Crystal; Space group; Case; Theory; Remark; Result
aqueous-phase H2O2 oxidation of the Ge-H bond in the GeH(GeH3)2-H cluster model of Ge; -; +6 explicit H2O, 1 M etchant, 1-step oxidation; ωB97M-V/C-PCM//B3LYP-D4; "this method missed its lab check; B3LYP-D4 and ωB97M-V disagree, so the saddle may be misplaced; probably too high, as this functional overestimates saddles with a long O-O bond; ωB97M-V's barriers for Ge and SiGe are far above those from measured etch rates"; "Gibbs energy barrier at 25 °C (largest rise from the reactants or any minimum reached first) 181.4 kJ/mol; log10 of the Eyring rate per bond in s⁻¹ (25 °C, 1 mol/L of etchant) -19.0"
isolated slab with 4 metal-atom layers built from bulk ferroelectric Pca21 HfO2 in the (100) orientation; -; polar c axis, coverage of 2 H2O per 25 Å² on each face; r2SCAN+rVV10; "not checked against measurements; sensitive to the arrangement of H; the k-mesh can miss a band edge"; electron affinity (from the bulk band edge, mean of both faces) 0.88 eV
F_O defect in melt-quenched amorphous InGaZnO4 (quench rate: 270 K/ps); -; O site, original bond lengths Ga–O 1.84 Å, Zn–O 2.05 and 2.18 Å, In–O 2.14 Å, E_F at the CBM, referenced to ½F2 and ½O2; HSE; "a learned potential made the glass; not checked against measurements; one site in one model"; "formation energy (charge +1) -0.38 eV; formation energy (charge -1) 1.20 eV"
AlIr; Pm-3m; slip by 1/2[1-11] on (110); r²SCAN; -; slip vector length 2.593 Å
B–F bond-breaking reaction between [B(OH)F2-F]⁻ and OH⁻ in aqueous medium; -; 3 extra explicit H2O, [etchant] = 1 M, dissociative mechanism; ωB97M-V/SMD//B3LYP-D4; "this method missed its lab check; continuum solvation is poor at so high a charge"; "Gibbs energy barrier at 25 °C (largest rise from the reactants or any minimum reached first) 83.4 kJ/mol; log10 of the Eyring rate per bond in s⁻¹ (25 °C, 1 mol/L of etchant) -1.8; log10 of the second-order Eyring rate constant per bond in L mol⁻¹ s⁻¹ (25 °C, dilute limit) -1.8"
sphalerite-type AlN with Sc occupying 16.7% of the cation sublattice; -; unstressed, disorder represented by a single Al40Sc8N48 quasirandom cell; r²SCAN; not checked against measurements; energy relative to the wurtzite phase 75.8 meV per formula unit
the reaction SiCl3N(CH3)2* → SiCl2N(CH3)2* + Cl* on Si-terminated IrSi(011) (axes b < a < c); -; -; harmonic transition-state theory on r2SCAN+rVV10//rev-vdW-DF2; the same calculation in rev-vdW-DF2 missed its lab check on barriers; "log10 of the forward rate constant in s⁻¹ (200 °C) 8.7; log10 of the forward rate constant in s⁻¹ (300 °C) 9.3; log10 of the forward rate constant in s⁻¹ (400 °C) 9.8; log10 of the backward rate constant in s⁻¹ (300 °C, per site at unit coverages) -9.0; log10 of the reaction probability per collision from the gas (300 °C) 0.0"
reaction NiO(OH)(g) + e⁻ → NiO⁻(g) + OH(g); -; -; B2GP-PLYP-D3(BJ)//ωB97X-D3(BJ); "not checked against measurements; a ground state's spin is unsure"; thermochemical threshold energy at 0 K 1.81 eV
gas-phase dissociation MoCl5(NMe3) → MoCl4(NMe3) + Cl; -; -; PBE0-D3(BJ)//ωB97X-D3(BJ); not checked against measurements; bond dissociation energy at 0 K 1.58 eV
near-interface O vacancy with F incorporated in an amorphous Al2O3/bixbyite In2O3(001) stack; -; site in bixbyite In2O3, depth 0.0 Å, origin at interface 1; r²SCAN; "one site in one model; shallow levels aren't counted"; stable charge across the gap of bixbyite In2O3 1 e
HfZrO4; Pc; C on O's site next to interstitial H, polar orthorhombic phase, Hf and Zr in alternate (001) planes, charge -1, on the O site with 2 Hf at 2.12 to 2.24 Å and 2 Zr at 2.15 to 2.26 Å, atom: C with 1 H at 1.10 Å, 2 Hf at 2.18 to 2.20 Å, 2 Zr at 2.20 to 2.22 Å and 6 O at 2.62 to 2.82 Å, part of the defect; r2SCAN ΔSCF; such values missed their lab check; "core-level C 1s binding-energy shift (relative to C on O's site at charge -2) 1.11 eV; initial-state part of the C 1s shift (relative to C on O's site at charge -2) 0.85 eV; final-state (screening) part of the C 1s shift (relative to C on O's site at charge -2) 0.26 eV"
IrAl3; P63/mmc; interstitial iridium; r²SCAN; "not checked against measurements; a lower path may exist; may depend on the cell's size; may not be converged with the cell's size; the crystal distorts easily, so it may depend on the cell; an unusually large prefactor, for which the harmonic approximation is untested"; Vineyard attempt frequency (along c) 4900 THz
surface decomposition of MoI2* to MoI* + I* on the Si termination of tetragonal-phase MoSi2(112); -; -; optB88-vdW//rev-vdW-DF2; this method puts whole depositions too far uphill; reaction energy (each species adsorbed separately) 0.09 eV
(Gd,Si):Hf0.5Zr0.5O2, tetragonal P42/nmc, 6.25% Gd plus 3.12% Si cation-site substitution with compensating vacancies on 1.56% of O sites; -; unstressed, disorder represented by a single Zr15Hf14Gd2SiO63 quasirandom cell; r2SCAN+rVV10; -; "mean Bader charge of Gd 2.23 e; mean Bader charge of Hf 2.74 e; mean Bader charge of Zr 2.69 e; mean Bader charge of Si 3.31 e; mean Bader charge of O -1.37 e"
gaseous TiCl4(OMe2)⁻; -; doublet, anion of: tetrachloro(dimethyl ether)titanium; ωB97X-D3(BJ); -; "highest Hirshfeld spin population on one Cl atom 0.03; Hirshfeld spin population on the dimethyl ether ligand 0.02"
2H-MoTe2; P63/mmc; W on Mo's site; r2SCAN+rVV10 with HSE06 band edges; a further charge may be stable; only stable charge 0.00 e
gas-phase reaction Zr(NMe2)(OiPr)3 → Zr(NMe2)(OiPr)2 + OiPr; -; -; ωB97M(2)//PBE0-D3(BJ); not checked against measurements; bond dissociation enthalpy at 298 K 480.4 kJ/mol
gas-phase negative ion formation via e⁻ + WF2Cl2 → WFCl2 + F⁻; -; -; B2GP-PLYP-D3(BJ)//ωB97X-D3(BJ); not checked against measurements; thermochemical threshold energy at 0 K 1.68 eV
interstitial Cu in amorphous Ta4N5; -; geometry-optimized from the largest cavities, site average; RPBE on r2SCAN geometries; "not checked against measurements; a learned potential made the glass; the glass settled further at some sites"; solution energy (against bulk Cu) 1.13 eV
the reaction SiClN(CH3)2* → SiN(CH3)2* + Cl* on Si/Ti-terminated C54-TiSi2(131) (axes a < b < c); -; -; harmonic transition-state theory on r2SCAN+rVV10//rev-vdW-DF2; "the same calculation in rev-vdW-DF2 missed its lab check on barriers; no saddle, as the path falls straight to the products; a reactant or product has no intact minimum"; log10 of the backward rate constant in s⁻¹ (300 °C, per site at unit coverages) 8.3
Ru; P63/mmc; cleavage on the (0001) plane, cleaved between atomic layers spaced 2.13 Å apart; r²SCAN; not checked against measurements; "relaxed work of separation (both faces together, in the 1×1 cell) 5.70 J/m²; rigid work of separation (both faces together, unrelaxed) 5.88 J/m²; peak traction (in rigid separation) 39.7 GPa; opening at the peak traction 0.51 Å; rigid work of separation per broken bond 0.77 eV"
reaction NH3* + Br* → NH2* + HBr* on Si-terminated ZrSi2(021) (axes c < a < b); -; -; RPBE//rev-vdW-DF2; not checked against measurements; reaction energy (each species adsorbed separately) 0.97 eV
amorphous Al2O3 with 7.2 OH groups/nm²; -; "surface O atom (bonded to H, and to Si of the adsorbate; donating an H bond to O; 1.2 Å below the adsorbate-free surface's top heavy atom) beside reacted SiH2 (turned into H3OSi (with OH from the slab, on Al)), θ = 0.90 nm⁻²"; r2SCAN ΔSCF on r2SCAN+rVV10 geometries; "its lab check passed, but had no case like this; one small patch, and a learned potential made the glass; the surface is metastable, as it has a lower form; other products may be lower"; "core-level O 1s binding energy (from the vacuum level of the adsorbate-free surface, calibrated to one measured line) 537.08 eV; core-level O 1s binding-energy shift (relative to the substrate's own line) 1.05 eV; initial-state part of the O 1s shift (relative to the substrate's own line) 0.55 eV; final-state (screening) part of the O 1s shift (relative to the substrate's own line) 0.50 eV"
Si3N4(0001) (β phase, NH2: 6.0 nm⁻², NH: 6.0 nm⁻²); -; "surface N atom (bonded to 2 Si, and to Si of the adsorbate; 1.4 Å below the adsorbate-free surface's top heavy atom) beside the adsorbed product of the step N-H* + N-SiHCl2* → (N)2SiHCl* + HCl (earlier: SiHCl3 binds at N-H and loses Cl as HCl), θ = 0.67 nm⁻²"; r2SCAN ΔSCF on r2SCAN+rVV10 geometries; "its lab check passed, but had no case like this; the product may have lower forms"; "core-level N 1s binding energy (from the vacuum level of the adsorbate-free surface, calibrated to one measured line) 401.00 eV; core-level N 1s binding-energy shift (relative to the substrate's own line) 0.58 eV; initial-state part of the N 1s shift (relative to the substrate's own line) 0.50 eV; final-state (screening) part of the N 1s shift (relative to the substrate's own line) 0.08 eV"